Computed values

[r2SCAN+rVV10] CdSr₂O₂I₂ (space group P2₁/c): Cd 4d PDOS per atom integrated over occupied states = 9.9, Cd 4d-band center vs. VBM (occupied states) = -7.14 eV, O 2p PDOS per atom integrated over occupied states = 5.3, O 2p-band center vs. VBM (occupied states) = -1.03 eV, I 5p PDOS per atom integrated over occupied states = 5.7, I 5p-band center vs. VBM (occupied states) = -2.06 eV
[r2SCAN] Pb₂KRb₂F₇ (space group C2/m): Pb 6p PDOS per atom integrated over occupied states = 0.8, Pb 6p-band center vs. VBM (occupied states) = -3.61 eV, F 2p PDOS per atom integrated over occupied states = 5.7, F 2p-band center vs. VBM (occupied states) = -2.92 eV
[r2SCAN] PdNiBaSb₂ (space group I4̄m2): Sb 5s PDOS per atom integrated over occupied states = 1.7, normalized first moment of the occupied Sb 5s projected density of states about EF = -9.77 eV, Sb 5p PDOS per atom integrated over occupied states = 3.8, normalized first moment of the occupied Sb 5p projected density of states about EF = -3.26 eV
[r2SCAN] AlAuPdSc (space group F4̄3m): Al 3p PDOS per atom integrated over occupied states = 2.5, normalized first moment of the occupied Al 3p projected density of states about EF = -3.39 eV